Simulation summary

[r2SCAN on r2SCAN+rVV10 geometries] bare (111)-oriented copper surface, C atom (in a molecule with no bond to the surface; bonded to 3 H and C; one of 3 alike) of intact adsorbed NEt3, coverage 1.14 × 10¹⁴ cm⁻² (remark: the hole is probably overscreened in this small cell; a charge-transfer final state, so the main line may lie higher): Bader charge of C (with the core hole, counting its charge) = -1.12 e, adsorbate's gain of Bader electrons with the core hole (which overstates the charge transfer) = 0.40
[DFT-r2SCAN] monoclinic HfO2(001) between Ti3AlC(001) electrodes, C atom (bonded to 6 Ti at 2.02 to 2.10 Å; 2.9 Å from the defect's centre; 2.0 Å into the electrode from the electrode's other outer plane) at interstitial H (4.1 Å into the electrode from the electrode's outer plane) in a stack (remark: one small model of the interface; the stack's own moments are left out): Bader charge of C (ground state) = -2.29 e
[r2SCAN on r2SCAN+rVV10 geometries] a-InGaZnO4 (6.9 OH/nm²), C atom (bonded to 3 H and C; one of 6 alike) of intact adsorbed SiH2(NHtBu)2, coverage 0.43 × 10¹⁴ cm⁻² (remark: one small patch, and a learned potential made the glass; the surface is metastable, as it has a lower form; a bond of the surface opens): Bader charge of C (ground state) = 0.01 e, Bader charge of C (with the core hole, counting its charge) = -1.07 e, adsorbate's gain of Bader electrons with the core hole (which overstates the charge transfer) = 0.09, range of the initial-state C 1s shifts over the like atoms (highest less lowest) = 0.58 eV
[DFT-r2SCAN] 4H-SiC, point defect Au_i, 4H polytype, charge -1, on the Si site with 4 C at 1.88 to 1.89 Å, atom: C with 3 Si at 1.81 to 1.82 Å and 1 Au at 2.07 Å, 2.1 Å from the defect: Bader charge of C (ground state) = -2.39 e, change in the Bader charge of C (from the perfect crystal) = 0.34 e
[r2SCAN on r2SCAN+rVV10 geometries] bare (001) surface of monoclinic HfO2, C atom (bonded to H and 2 O, and to O of the surface) of intact adsorbed HCOOH, coverage 0.95 × 10¹⁴ cm⁻² (remark: the surface is metastable, as it has a lower form; at best metastable, as a reacted form is lower; a bond of the surface opens): Bader charge of C (ground state) = 1.64 e, Bader charge of C (with the core hole, counting its charge) = 0.49 e, adsorbate's gain of Bader electrons with the core hole (which overstates the charge transfer) = 0.75
[r2SCAN on r2SCAN+rVV10 geometries] hydroxylated α-Al2O3(0001), with 15.3 bridging OH per nm², C atom (in a molecule with no bond to the surface; bonded to 2 H and 2 C; one of 2 alike) of intact adsorbed BuPO3H2, coverage 0.73 per nm²: Bader charge of C (ground state) = 0.03 e, Bader charge of C (with the core hole, counting its charge) = -1.06 e, adsorbate's gain of Bader electrons with the core hole (which overstates the charge transfer) = 0.06, range of the initial-state C 1s shifts over the like atoms (highest less lowest) = 0.08 eV
[r2SCAN on r2SCAN+rVV10 geometries] OH-terminated bixbyite In2O3(111) with a bridging OH density of 3.4 nm⁻², C atom (in C5H7O2; bonded to O and 2 C; one of 2 alike) of reacted acetylacetone (enol) (split into C5H7O2 (on In) and H (on O)), coverage 0.56 × 10¹⁴ cm⁻² (remark: other products may be lower; less sure, as electrons probably drifted into a level that the hole pulls down): Bader charge of C (with the core hole, counting its charge) = -0.37 e, adsorbate's gain of Bader electrons with the core hole (which overstates the charge transfer) = 0.25
[r2SCAN on r2SCAN+rVV10 geometries] fluorinated wurtzite-phase ZnO(10-10) carrying 11.9 F/nm², C atom (in C5H7O2; bonded to 3 H and C; one of 2 alike) of reacted acetylacetone (enol) (split into C5H7O2 (on Zn) and H (on O)), coverage 0.75 × 10¹⁴ cm⁻² (remark: the surface is metastable, as it has a lower form; other products may be lower): Bader charge of C (ground state) = 0.03 e, Bader charge of C (with the core hole, counting its charge) = -1.12 e, adsorbate's gain of Bader electrons with the core hole (which overstates the charge transfer) = 0.13, range of the initial-state C 1s shifts over the like atoms (highest less lowest) = 0.09 eV
[r2SCAN on r2SCAN+rVV10 geometries] Si0.5Ge0.5(100)-(2×1) with the dangling bond of every dimer atom saturated by one H, C atom (in C4H9O; bonded to O and 3 C) of reacted tBuOH (split into C4H9O (on Si) and H (on Ge)), coverage 0.82 × 10¹⁴ cm⁻² (remark: one random arrangement of the alloy; other products may be lower): Bader charge of C (ground state) = 0.51 e, Bader charge of C (with the core hole, counting its charge) = -0.56 e, adsorbate's gain of Bader electrons with the core hole (which overstates the charge transfer) = 0.15
[DFT-r2SCAN] h-BN, C_B–Vac_N, at the measured lattice, charge 0, atom: C with 2 N at 1.38 Å, part of the defect (remark: the vacancy's electrons may be shared out unevenly): Bader charge of C (ground state) = 0.89 e
[r2SCAN on r2SCAN+rVV10 geometries] bare (110)-oriented tantalum surface, C atom (in CH3; bonded to 3 H, and to 3 Ta of the surface; one of 2 alike) of reacted GaMe3 (split into CH3Ga (on Ta) and 2 × CH3 (on Ta)), coverage 0.81 × 10¹⁴ cm⁻² (remark: other products may be lower): Bader charge of C (ground state) = -0.73 e, Bader charge of C (with the core hole, counting its charge) = -1.34 e, adsorbate's gain of Bader electrons with the core hole (which overstates the charge transfer) = 0.59, range of the initial-state C 1s shifts over the like atoms (highest less lowest) = 0.06 eV
[r2SCAN on r2SCAN+rVV10 geometries] distorted, bare (100) slab of cubic TaN, C atom (bonded to 3 H and C) of intact adsorbed Pt(MeCp)Me3, coverage 0.65 × 10¹⁴ cm⁻² (remark: the thin slab distorts; the surface is metastable, as it has a lower form; partly dissociated, with a bond stretched by over 18%; the hole is probably overscreened in this small cell): Bader charge of C (with the core hole, counting its charge) = -1.13 e, adsorbate's gain of Bader electrons with the core hole (which overstates the charge transfer) = 0.43
[r2SCAN on r2SCAN+rVV10 geometries] pristine In0.5Ga0.5As(110), C atom (bonded to O, and to Ga of the surface) of intact adsorbed CO, coverage 0.69 × 10¹⁴ cm⁻² (remark: the alloy is an ordered stand-in): Bader charge of C (ground state) = 1.06 e
[r2SCAN on r2SCAN+rVV10 geometries] bare (110)-oriented tungsten surface, C atom (in CH2; bonded to 2 H, and to 3 W of the surface) of the adsorbed product of the step Me* → CH2* + H* (earlier: Me is adsorbed alone), coverage 0.88 × 10¹⁴ cm⁻² (remark: the product may have lower forms): Bader charge of C (ground state) = -0.97 e, Bader charge of C (with the core hole, counting its charge) = -1.41 e, adsorbate's gain of Bader electrons with the core hole (which overstates the charge transfer) = 0.81
[r2SCAN on r2SCAN+rVV10 geometries] pristine Cu2O(111), C atom (bonded to 3 H and N; one of 6 alike) of intact adsorbed HfCp(NMe2)3, coverage 0.81 × 10¹⁴ cm⁻² (remark: another termination may be more stable; the surface is metastable, as it has a lower form; partly dissociated, with a bond stretched by over 18%): Bader charge of C (ground state) = 0.30 e, Bader charge of C (with the core hole, counting its charge) = -0.81 e, adsorbate's gain of Bader electrons with the core hole (which overstates the charge transfer) = 0.19, range of the initial-state C 1s shifts over the like atoms (highest less lowest) = 0.33 eV
[r2SCAN on r2SCAN+rVV10 geometries] bare monoclinic ZrO2(-111), C atom (in C4H10N; bonded to 2 H, N and C; one of 2 alike) of reacted Ta(NtBu)(NEt2)3 (split into C12H29N3Ta (on O and Zr) and C4H10N (on Zr)), coverage 0.56 per nm² (remark: other products may be lower): Bader charge of C (ground state) = 0.44 e, Bader charge of C (with the core hole, counting its charge) = -0.72 e, adsorbate's gain of Bader electrons with the core hole (which overstates the charge transfer) = 0.20, range of the initial-state C 1s shifts over the like atoms (highest less lowest) = 0.06 eV